DFT results

r²SCAN gives Sb_Zn in ordered Mg0.25Zn0.75Se [P-43m, cubic] (ordered alloy) a Bader charge of the Sb atom in charge state +2 of 1.08 e, a Bader charge of the Sb atom in charge state +1 of 1.01 e, a Bader charge of the Sb atom in charge state 0 of 0.67 e and a Bader charge of the Sb atom in charge state -1 of 0.44 e.